First-principles data

| formula | case | method | remark | result |
|---|---|---|---|---|
| aqueous cleavage of the Si-O bond of Si(OH)3-OC(O)CH3 (a cluster model of deposited SiO2) by water (helped by H3PO4) | 3 further explicit waters, etchant at 1 mol/L, associative path | ωB97M-V/C-PCM//B3LYP-D4 | this method missed its lab check; no saddle was found, so a constrained structure stands in for it; in ωB97M-V/SMD it lies below a neighboring minimum, so is no barrier from that side | first transition-state free energy referenced to the reactants at infinite separation (silicon–oxygen bond formation, 25 °C) 35.2 kJ mol⁻¹ |
| the aqueous cleavage of the Si-H bond of Si(SiH3)(SnH3)(OH)-H (a cluster model of SiGeSn) by F⁻ | 3 further explicit waters, etchant at 1 mol/L, associative path | ωB97M-V/SMD//B3LYP-D4 | this method missed its lab check; no saddle was found, so a constrained structure stands in for it | first transition-state free energy referenced to the reactants at infinite separation (silicon–fluorine bond formation, 25 °C) 31.2 kJ mol⁻¹ |
| aqueous reaction of the H<sub>2</sub>PO<sub>4</sub>⁻ anion with Zn(OH)(H<sub>2</sub>O)<sub>2</sub>-OZn(OH)(H<sub>2</sub>O)<sub>2</sub> (a model cluster for oxides of In, Ga, Zn or Sn, including IGZO and ITO) that breaks the Zn-O bond | 3 further explicit waters, etchant at 1 mol/L, a path on which the metal first binds the new group | r2SCAN-D4/SMD//B3LYP-D4 | this method missed its lab check; includes the metal's uptake of water; the metal may hold too few waters; forms with a further bridge, which can be much lower, were left out | first transition-state free energy referenced to the reactants at infinite separation (zinc–oxygen bond formation, 25 °C) -30.4 kJ mol⁻¹; relative free energy of the bond-intact second intermediate bearing a new non-aqua ligand on the metal (25 °C, sum of isolated reactants set to zero) -38.9 kJ mol⁻¹; relative Gibbs energy of TS3 (Zn-O scission, 25 °C, separated reactants = 0) -32.4 kJ mol⁻¹ |
| neutral hydrolysis of the Ge–N bond of GeF<sub>3</sub>-NH<sub>2</sub> (a model cluster for the oxidized germanium nitride surface) in water | 3 further explicit waters, in pure water, associative path | ωB97M-V/SMD//B3LYP-D4 | this method missed its lab check; no saddle was found, so a constrained structure stands in for it | first transition-state free energy referenced to the reactants at infinite separation (germanium–oxygen bond formation, 25 °C) 28.1 kJ mol⁻¹ |
| rupture of the Si-N bond of SiF<sub>3</sub>-N(SiH<sub>3</sub>)<sub>2</sub> (cluster model of silicon nitride) by CH3COOH in aqueous solution | 3 further explicit waters, etchant at 1 mol/L, associative path | r2SCAN-D4/SMD//B3LYP-D4 | this method missed its lab check; no saddle was found, so a constrained structure stands in for it | first transition-state free energy referenced to the reactants at infinite separation (silicon–oxygen bond formation, 25 °C) 32.5 kJ mol⁻¹ |
| the aqueous oxidation of the Si-H bond of Si(SiH3)F2-H (a cluster model of silicon) by H2O2 with HCl | 3 further explicit waters, etchant at 1 mol/L, its parts already together, multistep oxidation | PBE0-D3(BJ)/SMD//B3LYP-D4 | this method missed its lab check; in ωB97M-V/SMD it lies below a neighboring minimum, so is no barrier from that side | Gibbs free energy of the first transition state (Si-O bond formation and H transfer) relative to the separated reactants at 25 °C 45.7 kJ mol⁻¹ |
| Si–Si bond cleavage in the silicon cluster model SiF<sub>3</sub>-SiH<sub>3</sub> by HF<sub>2</sub>⁻ in the presence of NH<sub>4</sub>⁺ in aqueous solution | 3 further explicit waters, etchant at 1 mol/L, its parts already together, associative path | PBE0-D3(BJ)/SMD//B3LYP-D4 | this method missed its lab check | Gibbs free energy of the first transition state (Si-F bond formation and H transfer) relative to the separated reactants at 25 °C 26.7 kJ mol⁻¹; relative Gibbs energy of intermediate 1 (adduct, 25 °C, separated reactants = 0) -6.6 kJ mol⁻¹; Gibbs energy change from the separated reactants to transition state 2 (formation of the Si–F bond accompanied by hydrogen transfer) at 25 °C 20.7 kJ mol⁻¹; ΔG of the second intermediate vs. separated reactants (adduct, 25 °C) 10.4 kJ mol⁻¹; Gibbs energy of the third transition state relative to the separated reactants (Si-Si breaks and H transfer, 25 °C) 59.6 kJ/mol; Gibbs energy ΔG of the post-reactive complex relative to the reactants at infinite separation (25 °C) -122.1 kJ mol⁻¹ |
| the aqueous cleavage of the Si-Si bond of SiF3-SiH3 (a cluster model of silicon) by NH2O⁻ | 3 further explicit waters, etchant at 1 mol/L, associative path | PBE0-D3(BJ)/SMD//B3LYP-D4 | this method missed its lab check; no saddle was found, so a constrained structure stands in for it | first transition-state free energy referenced to the reactants at infinite separation (silicon–nitrogen bond formation, 25 °C) 42.2 kJ mol⁻¹ |
| aqueous cleavage of the Ti-N bond of Ti(OH)3-NHTi(OH)3 (a cluster model of the oxidised surface of a nitride of Ti) by NH2OH (by its O) | 3 further explicit waters, etchant at 1 mol/L, a path on which the metal first binds the new group | PBE0-D3(BJ)/SMD//B3LYP-D4 | this method missed its lab check; includes the metal's uptake of water; the metal may hold too few waters; forms with a further bridge, which can be much lower, were left out | Gibbs free energy of the first transition state (Ti-O bond formation and H transfer) relative to the separated reactants at 25 °C -10.9 kJ mol⁻¹; free energy at 25 °C of the intermediate with the bond unbroken and a new non-aqua ligand on the metal centre, relative to the isolated reactants -25.7 kJ mol⁻¹; Gibbs energy ΔG of the post-reactive complex relative to the reactants at infinite separation (25 °C) -85.3 kJ mol⁻¹ |
| wet-etch reaction in which aqueous HF<sub>2</sub>⁻ breaks the Si-Si bond of silicon modeled as a Si(SiH<sub>3</sub>)F<sub>2</sub>-SiH<sub>3</sub> cluster | 2 further explicit waters, etchant at 1 mol/L, associative path | r2SCAN-D4/SMD//B3LYP-D4 | this method missed its lab check; in ωB97M-V/SMD it lies below a neighboring minimum, so is no barrier from that side | first transition-state free energy referenced to the reactants at infinite separation (silicon–fluorine bond formation, 25 °C) 19.6 kJ mol⁻¹; TS3 free energy relative to infinitely separated reactants (Si–O bond-forming step with 3 H transfers, T = 25 °C) 43.0 kJ mol⁻¹ |
| Si–N bond cleavage in Si(NH<sub>2</sub>)<sub>2</sub>F-NHSiH<sub>3</sub> (a silicon nitride cluster model) by HF<sub>2</sub>⁻ with NH<sub>4</sub>⁺ in aqueous solution | 3 further explicit waters, etchant at 1 mol/L, its parts already together, associative path | r2SCAN-D4/SMD//B3LYP-D4 | this method missed its lab check; in ωB97M-V/SMD it lies below a neighboring minimum, so is no barrier from that side | first transition-state free energy referenced to the reactants at infinite separation (silicon–fluorine bond formation, 25 °C) 18.4 kJ mol⁻¹ |